1. chalcopyrite cadmium tin arsenide, -1.5% biaxial strain parallel to (100), zero out-of-plane strain: DFT (r2SCAN) (remark: without LO-TO splitting) top optical phonon 236 cm⁻¹
2. Cs3 S2 Se2 Ta1 (Fmm2, no. 42), biaxial ε_∥ = +2%, (001) plane: MACE-MPA-0 (machine-learned potential) (remark: without LO-TO splitting) top optical phonon 402 cm⁻¹